HgAgCuGeSe3Te (P1, No. 1) by optB88-vdW (remark: doubtful: it includes the strain energy of another functional's geometry) → ΔH_mix relative to Ag2HgGeSe3Te (Cm) and Cu2HgGeSe3Te (Cm) -1.968 meV per atom